Calculated properties

formula, system, functional, remark, result
adsorbate-free Si(001)-(2x1), "band of the umbrella of SiH3 bonded to Sn (one mode per cell) at the reacting site after the step SiH4(g) → SiH3* + H* (at the two atoms of one dimer (bare Si and bare Sn)), simulation cell of 2.4 nm²", PBEsol, "not checked against measurements; the product may have lower forms; rough, from few k-points", "infrared intensity (per cell, summed over both in-plane directions) 250 km/mol"
a-SiO2 (4.1 OH/nm²), "band of the O-H stretch of hydrogen-bonded OH bonded to Si (the higher in wavenumber of 2 such; one mode per cell) at the reacting site after the step O-H* + SiH3(NiPr2) → O-SiH3* + HNiPr2, simulation cell of 1.5 nm²", PBEsol, "not checked against measurements; one small patch, and a learned potential made the glass; the product may have lower forms", "infrared intensity (per cell, field normal to the surface) 15 km/mol"
clean β-Si3N4(0001) surface, "band of the rock of CH3 bonded to N (mixed with the rock of CH3 bonded to C; the 3rd highest in wavenumber of 3 such; 3 modes per cell) at the reacting site after the step Hf(NEtMe)4 → Hf(NEtMe)3* + NEtMe*, simulation cell of 1.5 nm²", r²SCAN+rVV10, not checked against measurements; the product may have lower forms, "infrared intensity (per cell, field normal to the surface) 2.2 km/mol"